DFT results

HSE06 hybrid DFT gives Ir7In (No. 225) a volume of 15 A^3/atom.

DFT (PBEsol) gives Cs2PtF4Cl2 (No. 139) (+2% uniaxial strain along [001], other dimensions held) (remark: without LO-TO splitting) an ω_max(Γ) of 553 cm^-1.

HSE06 hybrid DFT predicts that Ni3In2Ge (No. 191) has a lowest zone-centre optic mode frequency (negative when imaginary) of 32.65 cm^-1.

r2SCAN meta-GGA predicts that Zr2Co2Au (No. 71) has a calculated density of 10.02 g/cm³, an average nearest-neighbor distance of 2.446 Å, a length of lattice vector a of 4.242 Å, a b of 5.268 Å, a unit-cell parameter c of 7.377 Å and an avg. NN distance at the Au site (4 neighbors) of 2.625 Å.

SevenNet-l3i5 (machine-learned potential) predicts that Zn2PtAg (P4/mmm) has a ΔEf of -0.3 eV per atom.

r2SCAN+D3(BJ)-ATM predicts that GaAlS2Se (Cm) (-0.5% biaxial strain in the (100) plane) has a mean electronic dielectric constant ε∞ of 5.308 and an orientationally averaged refractive index in the long-wavelength limit of 2.304.

rVV10 gives MgMoO4 (No. 63) (remark: doubtful) a CBM effective mass of 3.30 m_e.

DFT (PBEsol) predicts that powellite (CaMoO4) (-0.5% biaxial strain in the (110) plane) has a lowest zone-centre optic mode frequency (negative when imaginary) of 105.5 cm^-1.

PET-MAD-S 1.6 (machine-learned potential) predicts that Ti2MoSi2 (No. 12) (remark: doubtful: it relaxed to a cell whose proportions differ from the given one's by over 8%) has an isotropic shear modulus μ (Hill approximation) of 44.85 GPa, a VRH Young's modulus of 122.3 GPa, a Poisson's ratio (Hill) of 0.364, a polycrystalline P-wave velocity of 6.124 km s⁻¹, a shear sound speed (polycrystalline) of 2.833 km s⁻¹ and a θD^el of 387.6 K.

DFT (PBEsol) predicts that CaIn2PbCl6 (No. 146) has a bulk modulus K of 21 GPa.

r2SCAN meta-GGA gives ordered Na0.5Li0.5SnBr3 (No. 146) (on the lattice of NaLiSn2Cl6) a lowest zone-centre optic mode frequency (negative when imaginary) of 45.57 cm^-1.

SevenNet-0 (machine-learned potential) gives ZrGe5O3 (No. 157) (remark: doubtful: it relaxed to a cell whose proportions differ from the given one's by over 8%) a lowest zone-centre optic mode frequency (negative when imaginary) of -72.94 cm^-1.